Computed values

B on Al's site next to O on N's site in wurtzite AlN [P63mc] (charge 0, spin 1/2, about Cs symmetry, nucleus: Al with 4 N at 1.89 to 1.92 Å, 3.11 Å from the atom with the most spin, mean of 2 alike) was studied in DD-PBE0 on HSE06 geometries (remark: the isotropic part lacks core polarization), where its isotropic component of the aluminum-27 hyperfine interaction equals 22.6 MHz and its ²⁷Al anisotropic hyperfine constant b (A∥ = a + 2b) equals 1.52 MHz.